Simulation summary

Q: What does LAK on r2SCAN geometries give for an In atom (bonded to 6 O; 3.54 Å from the defect) at an O vacancy with one H 3.4 Å away (charge -1; as H on metal; the missing O was bonded to 4 Zn; the metals nearest to the vacant site are In at 1.8 Å, Zn at 1.9 Å, Zn at 1.9 Å, Zn at 2.7 Å and Zn at 3.1 Å) in amorphous In-Zn oxide (In:Zn = 1:3) (remark: such values missed their lab check, which had only other elements; a learned potential made the glass; it may ionize in a larger cell; metals trap two of the electrons, and in HSE06 such forms are almost never as stable as charge +1)?
A: The nuclear quadrupole interaction constant C_Q(¹¹⁵In) is -206 MHz.

Q: What does r2SCAN+rVV10//rev-vdW-DF2 give for the reaction Ru(acac)2(CO)2* → Ru(CH3C(O)CC(CH3)O)(acac)(CO)2* + H* on Al-terminated RuAl(100) precovered with 2.5 CH3 per nm² (1.61 nm² cell, acac: acetylacetonate) (remark: the same calculation in rev-vdW-DF2 missed its lab check on clean surfaces' barriers; the barrier may be far too high, as the path may not begin at the reactant's lowest pose; the clean surface was searched harder than the layer)?
A: The transition-state energy relative to that on the clean surface, both referenced to the gas phase is 0.19 eV.

Q: What does non-spin-polarized r2SCAN+rVV10//rev-vdW-DF2 in VASP give for the reaction AlH(CH3)* → Al(CH3)* + H* on θ-CuAl2(101) (remark: the same calculation in rev-vdW-DF2 missed its lab check; these minima needn't be the lowest)?
A: The activation barrier of the forward step, referenced to the local minimum just before the saddle point is 0.156 eV and the reverse activation energy relative to the adjacent product-side local minimum is 0.482 eV.

Q: What does HSE06 give for C on B's site next to C on B's site in BN (F-43m) (charge -1, spin 1/2, about C1 symmetry, nucleus: N with 3 B at 1.47 to 1.49 Å, 1.95 Å from the atom with the most spin) (remark: this charge is never the stable one)?
A: The ¹⁴N A-tensor eigenvalue of smallest magnitude is 65.7 MHz, the intermediate-magnitude principal value of the ¹⁴N hyperfine tensor is 65.9 MHz, the ¹⁴N hyperfine A-tensor eigenvalue with the largest absolute value is 112 MHz and the part of the ¹⁴N hyperfine constant a_iso due to core-electron spin polarization is -14.5 MHz.

Q: What does LAK on r2SCAN geometries give for an O atom (bonded to 1 In and 3 Zn; 1.83 Å from the defect) at interstitial H (charge +1; as a hydroxyl; nearest metals Zn at 2.5 Å, Zn at 2.6 Å, Zn at 2.6 Å, In at 2.6 Å and In at 2.8 Å) in amorphous ternary oxide containing indium and zinc in a mole ratio of 1 to 1 (remark: such values missed their lab check; a learned potential made the glass)?
A: The ¹⁷O QCC (C_Q) is -2.95 MHz.

Q: What does r2SCAN molecular dynamics give for a recoil event initiated on the phosphorus sublattice of cubic InP (F-43m, cubic) (one simulation of a primary knock-on atom with 4 bonds to indium, 0 K cell of 144 atoms, launched with 9.09 eV roughly 3° off [111] and 68° from head-on toward a bonded neighbor, launch line passing 2.2 Å from the indium atom 4.4 Å ahead)?
A: The time to peak potential energy is 67.4 fs, the PKA displacement at the potential energy maximum is 3.15 angstrom, the In–In distance of closest approach in the simulation cell is 2.59 angstrom, the In–P distance of closest approach in the simulation cell is 2.30 angstrom and the P–P distance of closest approach in the simulation cell is 1.94 angstrom.

Task: estimate the r2SCAN result for the recoil ejection of Hf from the surface of fluorinated monoclinic HfO2(001), with 7.6 bridging F per nm² (kick 50° from the outward normal at a random open azimuth to the Hf atom, which has 4 Hf-O and 2 Hf-F bonds to the surface and lies 1.13 Å below the highest atom, 1.06 nm² cell at 0 K).
Answer: ⟨d(Hf-O)⟩ to the surface before the kick 2.05 angstrom, ⟨d(Hf-F)⟩ to the surface before the kick 2.10 angstrom, net atomic charge from Bader analysis of the Hf atom about to be kicked 2.63 e, pre-recoil average Bader net charge of the fluorine atoms bonded to it -0.74 e and pre-recoil average Bader net charge of the oxygen atoms bonded to it -1.28 e

Q: What does rev-vdW-DF2 give for the band of the Al-O stretch of OH bonded to Al (mixed with the bend of OH bonded to Al; motion of the slab's own bonds; 4 modes per cell) at the reacting site before the step O-H* + MoO2Cl2 → O-MoO2Cl* + HCl on AlN(10-10) fully covered with Al–OH and N–H groups (one adsorbate per top-layer Al or N) (0.9 nm² supercell)?
A: The intensity-weighted band centre (harmonic) is 762 cm^-1.

Q: What does r2SCAN give for an O atom (bonded to 3 Ga; 3.90 Å from the defect) at an O vacancy (charge +2; the missing O was bonded to 3 Ga; nearest metals Ga at 2.7 Å, Ga at 2.7 Å, Ga at 3.3 Å, Zn at 3.3 Å and Ga at 3.3 Å) in amorphous Ga-Zn oxide (Ga:Zn = 2:1) (remark: not checked against measurements; a learned potential made the glass; without the cell's charged background, about 0.2 eV higher per unit of positive charge; with the core hole its sign may differ)?
A: The initial-state oxygen 1s core-electron binding energy minus its mean value in the film without defects is 0.20 eV and the initial-state oxygen 1s core-electron binding energy minus that of the same atom without the defect is -0.02 eV.

Task: estimate the HSE06 result for a regular N atom (as a self-trapping site) near the interface of SiO2 on Si3N4 (site in the amorphous Si₃N₄ film, 3.1 Å off interface 1, CN = 3 (Si)) (remark: one site in one model; this method missed its lab check).
Answer: defect effective U parameter centered on charge state -1 0.50 eV

Q: What does PBEsol give for Pt_4/RuO₂(110) (clean surface) (energetically preferred flat adsorption geometry) (remark: the slab's magnetism may be an artefact)?
A: The shortest Pt-Pt bond length in the cluster is 2.46 angstrom, the minimum distance to surface O atoms is 2.04 angstrom, the Bader charge transfer from the cluster to the support (positive when the cluster loses electrons) is 0.86 e, the Σm_Hirshfeld over the cluster atoms (spin only) is 0.0 μ_B and the cluster–support adhesion energy, E_adh (gas-phase cluster fixed in the adsorbed geometry as reference, positive for binding) is 7.70 eV.

Q: What does rev-vdW-DF2 give for an ordered monolayer of the alkyne C20H38 (R-C≡CH → RCC* + ½ H2, R = octadecyl) on bare Ir(111) (5.24 molecules per nm², 1 per cell)?
A: The tail gauche bond count is 0 per cell, the mean molecule–substrate bond count is 4 per molecule and the average C(molecule)–Ir(surface) bond distance is 2.08 angstrom.